Simulation summary

crystal	space group	system	functional	result
interstitial B at the Σ5 (210)[001] symmetric tilt grain boundary in CsCl-type NiAl	-	2.73 solute atoms per nm²	r2SCAN	minimum B-Ni distance 2.04 angstrom; minimum B-Al distance 2.18 angstrom; net Bader charge of the B solute atom -1.28 e; expansion normal to the boundary relative to the clean boundary 0.11 angstrom
trinickel silicide	Pm-3m	boron interstitial migration, rate-limiting transition state for 3D diffusion, B adjacent to 4 Ni	r2SCAN	minimum B-Ni distance 1.76 angstrom; distance between the B atom and the closest Ni site of the perfect lattice 1.24 angstrom; B jump distance 1.90 angstrom